{"compound": "Fm-3m MgO (100)/Fd-3m MgAl2O4 (100) heterojunction", "method": "r²SCAN+rVV10 with HSE06 band edges", "valence offset (film less substrate) [eV]": 1.92, "conduction offset (film less substrate) [eV]": 1.34}
{"compound": "R-3c TeO3 (11-20)/R-3 MgPdF6 (11-20) heterojunction, coincidence cell 4", "method": "r²SCAN+rVV10 with HSE06 band edges", "valence offset (film less substrate) [eV]": 0.636, "conduction offset (film less substrate) [eV]": -0.454}
{"compound": "R-3c GaF3 (10-14)/R-3m LaSb5O12 (10-14) heterojunction", "method": "r²SCAN+rVV10 with HSE06 band edges", "valence offset (film less substrate) [eV]": -3.16, "conduction offset (film less substrate) [eV]": -0.107}
{"compound": "R-3c Al2O3 (0001)/R-3c AlF3 (0001) heterojunction, coincidence cell 2", "method": "r²SCAN+rVV10 with HSE06 band edges", "valence offset (film less substrate) [eV]": 3.19, "conduction offset (film less substrate) [eV]": 0.643}
{"compound": "P31c Si3N4 (10-10)/Fd-3m Ge (110) heterojunction", "method": "r²SCAN+rVV10 with HSE06 band edges", "valence offset (film less substrate) [eV]": -2.10, "conduction offset (film less substrate) [eV]": 3.37}
{"compound": "Fm-3m PbS (100)/Fm-3m CaO (100) heterojunction", "method": "r²SCAN+rVV10 with HSE06 band edges", "valence offset (film less substrate) [eV]": 1.73, "conduction offset (film less substrate) [eV]": -3.14}
{"compound": "P63/mmc YCuO2(11-20) on Pm-3m BaSnO3(100)", "method": "r²SCAN+rVV10 with HSE06 band edges", "valence offset (film less substrate) [eV]": 2.04, "conduction offset (film less substrate) [eV]": 3.38}
{"compound": "C2/c Nb2O5 (100)/Fm-3m LiBr (110) heterojunction", "method": "r²SCAN+rVV10 with HSE06 band edges", "valence offset (film less substrate) [eV]": -1.89, "conduction offset (film less substrate) [eV]": -3.92}
{"compound": "F-43m BeS (111)B/P63/mmc Al5C3N (0001) heterojunction", "method": "r²SCAN+rVV10 with HSE06 band edges", "valence offset (film less substrate) [eV]": -0.720, "conduction offset (film less substrate) [eV]": 1.06}
{"compound": "Fm-3m SrS (100)/P42/mnm GeO2 (110) heterojunction, coincidence cell 2", "method": "r²SCAN+rVV10 with HSE06 band edges", "valence offset (film less substrate) [eV]": 3.13, "conduction offset (film less substrate) [eV]": 2.80}
{"compound": "P63/mmc SrIn2P2 (0001)/P-3m1 BaMg2As2 (0001) heterojunction", "method": "r²SCAN+rVV10 with HSE06 band edges", "valence offset (film less substrate) [eV]": 0.934, "conduction offset (film less substrate) [eV]": 0.363}
{"compound": "F-43m VFeSb(110) on F-43m GaAs(110)", "method": "r²SCAN+rVV10 with HSE06 band edges", "valence offset (film less substrate) [eV]": 0.354, "conduction offset (film less substrate) [eV]": 0.493}
{"compound": "Fd-3m Si (110)/P-31m SrSb2O6 (11-20) heterojunction, coincidence cell 2", "method": "r²SCAN+rVV10 with HSE06 band edges", "valence offset (film less substrate) [eV]": 3.89, "conduction offset (film less substrate) [eV]": 0.149}
{"compound": "Fddd Ag2SeO4(011) on Pm-3m BaZrO3(110)", "method": "r²SCAN+rVV10 with HSE06 band edges", "valence offset (film less substrate) [eV]": -0.371, "conduction offset (film less substrate) [eV]": -3.02}
{"compound": "R-3m Sb2Te2Se (0001)/P42/nmc ZrO2 (101) heterojunction", "method": "r²SCAN+rVV10 with HSE06 band edges", "valence offset (film less substrate) [eV]": 3.47, "conduction offset (film less substrate) [eV]": -2.01}
{"compound": "P-3m1 CaZn2P2 (0001)/F-43m AlP (111)A heterojunction", "method": "r²SCAN+rVV10 with HSE06 band edges", "valence offset (film less substrate) [eV]": 0.288, "conduction offset (film less substrate) [eV]": -0.481}
{"compound": "P-4m2 InGaP2 (100) [zincblende (110)]/P63/mmc MoSe2 (0001) heterojunction, coincidence cell 2", "method": "r²SCAN+rVV10 with HSE06 band edges", "valence offset (film less substrate) [eV]": 0.0343, "conduction offset (film less substrate) [eV]": 0.413}
{"compound": "Fd-3m ZnAl2S4 (100)/F-43m BN (100) heterojunction, coincidence cell 2", "method": "r²SCAN+rVV10 with HSE06 band edges", "valence offset (film less substrate) [eV]": -0.733, "conduction offset (film less substrate) [eV]": -3.11}
{"compound": "F-43m BeTe (100)/P42/mmc PtS (101) heterojunction", "method": "r²SCAN+rVV10 with HSE06 band edges", "valence offset (film less substrate) [eV]": 0.419, "conduction offset (film less substrate) [eV]": 1.24}
{"compound": "F-43m GaN (110)/Pm-3m RbCaF3 (110) heterojunction", "method": "r²SCAN+rVV10 with HSE06 band edges", "valence offset (film less substrate) [eV]": 4.02, "conduction offset (film less substrate) [eV]": -1.69}
{"compound": "C2/c Cs2PaF7 (20-1)/P4/mbm RbAlF4 (111) heterojunction, coincidence cell 2", "method": "r²SCAN+rVV10 with HSE06 band edges", "valence offset (film less substrate) [eV]": 0.162, "conduction offset (film less substrate) [eV]": -3.65}
{"compound": "Fm-3m Cs2TeCl6 (111)/Fd-3m Si (111) heterojunction", "method": "r²SCAN+rVV10 with HSE06 band edges", "valence offset (film less substrate) [eV]": -1.94, "conduction offset (film less substrate) [eV]": 0.138}
{"compound": "P4/nmm PbBrF (001)/I-42m Cu2CdSiTe4 (001) heterojunction", "method": "r²SCAN+rVV10 with HSE06 band edges", "valence offset (film less substrate) [eV]": -2.44, "conduction offset (film less substrate) [eV]": -0.320}
{"compound": "P-3m1 Ba3MgNb2O9 (11-20)/Fm-3m HfO2 (110) heterojunction", "method": "r²SCAN+rVV10 with HSE06 band edges", "valence offset (film less substrate) [eV]": -0.0240, "conduction offset (film less substrate) [eV]": -1.20}